{"compound": "PbSi3Ge4", "space_group": "Pm", "method": "LDA", "remark": "doubtful: it includes the strain energy of another functional's geometry", "energy of formation [eV per atom]": 0.13}
{"compound": "BaSrGa", "space_group": "F-43m", "method": "PBEsol", "energy of formation [eV per atom]": -0.18}
{"compound": "Ta2Mo2CN", "space_group": "Pm", "method": "r²SCAN", "energy of formation [eV per atom]": -0.50}
{"compound": "La2YLuPSbBi2", "space_group": "Pm", "method": "vdW-DF-cx", "remark": "doubtful: it includes the strain energy of another functional's geometry", "energy of formation [eV per atom]": -1.12}
{"compound": "La2CCl", "space_group": "R-3m", "method": "MACE-MPA-0 (machine-learned potential)", "energy of formation [eV per atom]": -1.13}
{"compound": "LiTiPdTl", "space_group": "F-43m", "method": "SCAN", "energy of formation [eV per atom]": -0.44}
{"compound": "Mo3SnS7Se", "space_group": "P3m1", "method": "r2SCAN+D3(BJ)", "energy of formation [eV per atom]": -0.75}
{"compound": "LiCuInAlTe3S", "space_group": "P1", "method": "PET-OMAD-S+D3(BJ) (machine-learned potential)", "energy of formation [eV per atom]": -0.49}
{"compound": "NbRhCo2", "space_group": "P4/mmm", "method": "HSE06", "energy of formation [eV per atom]": 0.00}
{"compound": "Mg4AuCu", "space_group": "I422", "method": "PBEsol", "energy of formation [eV per atom]": -0.28}
{"compound": "MgZnAl", "space_group": "Imma", "method": "PBEsol", "energy of formation [eV per atom]": -0.05}
{"compound": "ScZn2Si", "space_group": "P4/mmm", "method": "optB86b-vdW", "energy of formation [eV per atom]": -0.41}
{"compound": "MgZr3", "space_group": "P63/mmc", "method": "r2SCAN+SOC", "energy of formation [eV per atom]": 0.05}
{"compound": "CsNaZnO2", "space_group": "C2/c", "method": "HSE06", "energy of formation [eV per atom]": -1.34}
{"compound": "HfTiNbZn", "space_group": "P4mm", "method": "HSE06", "energy of formation [eV per atom]": -0.04}
{"compound": "HfTiIr2", "space_group": "Imma", "method": "HSE06", "energy of formation [eV per atom]": -1.04}